{"formula": "NbW", "sg": "Pm-3m, cubic", "case": "at 12 GPa", "xc": "LDA (VWN)", "remark": "doubtful: it includes the strain energy of another functional's geometry", "enthalpy difference with respect to the Cmmm structure [meV per atom]": 12.83}
{"formula": "InNbO4", "sg": "I-4m2, tetragonal", "case": "at 15 GPa", "xc": "PET-OMAD-S (machine-learned potential)", "enthalpy difference with respect to the Cmmm structure [meV per atom]": 167.6}